Computed values

| compound | case | functional | remark | I 3d5/2 XPS peak position on a binding-energy scale zeroed at the adsorbate-free surface's vacuum level and calibrated with one measured line [eV] |
|---|---|---|---|---|
| hydroxylated α-Al2O3(0001), with 15.3 bridging OH per nm² | I atom (in HfI3; bonded to Hf; accepting 2 H bonds from O; one of 3 alike) of the adsorbed product of the step O-H* + HfI4 → O-HfI3* + HI, coverage 0.73 per nm² | PBEsol ΔSCF on r²SCAN+rVV10 geometries | its lab check passed, but had no case like this; the product may have lower forms | 623.33 |